DFT results

Formula	Symmetry	System	Theory	Remark	Result
IrNi5Zn4	P4/mmm	-	DFT-PBEsol	-	DOS within ~0.2 eV of E$_F$ 0.610 states/eV per atom; modulus of rigidity (Hill average) 86.58 GPa; Young's modulus (Voigt–Reuss–Hill average) 226.0 GPa; stiffness matrix element C11 314.9 GPa; stiffness matrix element C12 113.4 GPa; stiffness matrix element C13 164.8 GPa
tetragonal MnFeAl$_2$(100) surface	I$\bar{4}$m2, tetragonal	slab thickness = 3.6 Å	PBEsol+SOC	-	work function 3.68 eV
tetragonal Fe$_2$PtNi	I4/mmm, tetragonal	neutral nickel vacancy (V$_{\mathrm{Ni}}$), pure-element reservoirs, 32-atom supercell	DFT-PBEsol	-	defect formation energy 2.12 eV
MgLaSi2	I41/amd	-	DFT-HSE06	-	DOS within ~0.4 eV of E$_F$ 0.193 states/eV per atom
orthorhombic MoPt$_2$(110) surface	Immm, orthorhombic	slab thickness = 11.3 Å	DFT-r2SCAN	-	surface energy 2.17 J/m^2
hexagonal Zr$_6$FeSn$_2$	P$\bar{6}$2m, hexagonal	-	DFT-r2SCAN	doubtful: the average over energy may be far from the value at the Fermi level itself, and can even change the other way	DOS within ~0.4 eV of E$_F$ 0.968 states/eV per atom
hexagonal WO$_3$	P6/mmm, hexagonal	manganese substitutional on tungsten (Mn$_{\mathrm{W}}$), dopant: Mn, 11.1%	PBEsol+DMFT	-	largest persistent d-electron local moment in the paramagnet 2.747 Bohr magnetons; max. instantaneous d moment 3.003 Bohr magnetons
YMn₂Ga₄ (101)	I4/mmm, #139	12.1 Å slab	HSEsol	-	calculated energy band gap 0.00 eV
tetragonal Ag$_2$ZnGeSe$_4$	I$\bar{4}$, tetragonal	gallium substitutional on germanium (Ga$_{\mathrm{Ge}}$), 1-in-5 replacement	DFT-PBEsol	-	substitution energy E$_{sub}$ -0.42 eV
CaAsSe3	P1	S substituting for As (site 1 of 2), 1 in 6	DFT-HSE06	doubtful	calculated max. energy gap near E$_F$ 0.469 eV
orthorhombic Cs$_2$AuP	Cmcm, orthorhombic	-	DFT (LDA)	-	calculated energy band gap 0.48 eV
monoclinic Ge$_2$Sb$_4$S$_3$Te$_5$	Cm, monoclinic	neutral sulfur-on-antimony antisite (S$_{\mathrm{Sb}}$) (next to 3 S and 3 Te), pure-element reservoirs, 42-atom supercell	PET-MAD-S 1.6 (machine-learned potential)	doubtful: it includes the strain energy of another functional's geometry	defect formation energy 1.16 eV